DFT results

formula & space group & system & theory & remark & result \\
\hline
SiSb2S4 & R-3m & - & rev-vdW-DF2 & - & lowest optical phonon frequency at Γ (imaginary shown as negative) -70.88 1/cm \\
TaNbC$_{2}$ & P4mm, tetragonal & - & PBEsol & - & lowest optical phonon frequency at Γ (imaginary shown as negative) 86.03 1/cm; 300 K lattice-scattering resistivity in the basal plane 14.55 μΩ-cm; phonon-limited electrical resistivity ρ$_{c}$ at room temperature 33.02 μΩ-cm; electron-phonon interaction constant lambda 0.637; electron mean free path at room temperature 5.519 nm \\
Al$_{2}$InSc$_{2}$N$_{5}$ & C2/m, monoclinic & +2% biaxial strain in the (001) plane & PBEsol & - & lowest optical phonon frequency at Γ (imaginary shown as negative) 76.29 1/cm; ⟨ε$_{∞}$⟩ 7.981; direction-averaged n(0) 2.825 \\
BiTeF & R-3m & - & r2SCAN & - & lowest optical phonon frequency at Γ (imaginary shown as negative) -123.5 1/cm \\
RuCa$_{4}$ & Pm$\bar{3}$m, cubic & - & LDA & - & lowest optical phonon frequency at Γ (imaginary shown as negative) 43.06 1/cm \\
InCaSe$_{2}$ & P4/mmm, tetragonal & - & r2SCAN & - & lowest optical phonon frequency at Γ (imaginary shown as negative) 55.47 1/cm \\
AlIn$_{2}$NAs$_{2}$ & I$\bar{4}$m2, tetragonal & - & PET-OMat-S (machine-learned potential) & - & lowest optical phonon frequency at Γ (imaginary shown as negative) 60.88 1/cm \\
In$_{4}$P$_{3}$As & R$\bar{3}$m, rhombohedral & - & GFN1-xTB (tight binding) & - & lowest optical phonon frequency at Γ (imaginary shown as negative) 88.26 1/cm \\
Ti$_{2}$BaNaO$_{6}$ & P4/mmm, tetragonal & - & PBEsol & doubtful: two programs disagree under PBEsol & lowest optical phonon frequency at Γ (imaginary shown as negative) -81.53 1/cm \\
ZnNiSc$_{2}$ & P4/mmm, tetragonal & - & r2SCAN & - & lowest optical phonon frequency at Γ (imaginary shown as negative) 117.5 1/cm \\
Pd$_{2}$Nb & Immm, orthorhombic & - & PBEsol & - & lowest optical phonon frequency at Γ (imaginary shown as negative) 137.1 1/cm; electron-phonon interaction constant lambda 0.354; electron mean free path at room temperature 8.550 nm \\
Ga$_{2}$NiSe$_{4}$ & P$\bar{4}$2m, tetragonal & - & HSE06 & doubtful: the run may have ended in a false, metastable or unconverged electronic or spin state & lowest optical phonon frequency at Γ (imaginary shown as negative) -488.8 1/cm \\